Simulation summary

gold (space group Im-3m) by rSCAN => mean magnitude of the group velocity on the Fermi surface 14.68 10⁵ m/s
SiSn (space group P-3m1) by PBEsol (remark: doubtful) => mean magnitude of the group velocity on the Fermi surface 4.411 10⁵ m/s
MoAl (space group Cmmm), +1.5% [100] uniaxial strain by LDA (remark: doubtful) => mean magnitude of the group velocity on the Fermi surface 5.987 10⁵ m/s
PdPt3 (space group Pm-3m), +3.6% shear strain between [110] and [001] by PBE (remark: doubtful) => mean magnitude of the group velocity on the Fermi surface 2.796 10⁵ m/s